Formula	System	Theory	Remark	Result
gaseous CuCl(NMe3)⁻	doublet, in loosely held pieces, anion of: chloro(trimethylamine)copper	ωB97X-D3(BJ)	the ion is at best metastable	internuclear separation R(Cu–Cl) 2.221 Å; internuclear separation R(Cu–N) 4.900 Å
gas-phase ligand transfer Cu(acac)2 + SiCl4 -> Cu(acac)Cl + SiCl3OC(CH3)(CHC(CH3)(O))	acac: acetylacetonate	ωB97X-D3(BJ)	-	Cu-Cl distance (new bond, first product) 2.11 Å; Mayer bond index for the Cu-Cl bond formed in the first product 1.03; q_Hirshfeld(Cu) in product 1 0.61 e; Si–O internuclear separation for the new bond in the second-listed product 1.72 Å; Si–O Mayer bond order in the second product (new bond) 1.65; net charge on Si in the second product from Hirshfeld population analysis 0.38 e